r2SCAN on r2SCAN+rVV10 geometries gives a surface N atom (bonded to 3 H and Si; donating an H bond to Cl, donating 2 H bonds to N; level with the adsorbate-free surface's top heavy atom) beside reacted HCl (split into Cl (with no bond to the surface) and H (on N)) on (10-10)-oriented β-Si3N4 with surface concentrations of 4.5 × 10¹⁴ NH2/cm² and 4.5 × 10¹⁴ NH/cm² (surface concentration Γ = 0.76 nm⁻²) (remark: other products may be lower) a ground-state QTAIM charge of N of -1.61 e and an atoms-in-molecules (AIM) charge on N with the core vacancy present and its charge counted of -1.50 e.
r²SCAN predicts that Mo substituting for Ga in wurtzite gallium(III) nitride (P63mc, no. 186) (charge +3, atom: N with 1 Mo at 1.87 Å and 3 Ga at 2.08 Å, 1.9 Å from the defect) has a N Bader charge q (ground state) of -1.44 e and a Δq_Bader(N) relative to the pristine bulk of 0.17 e.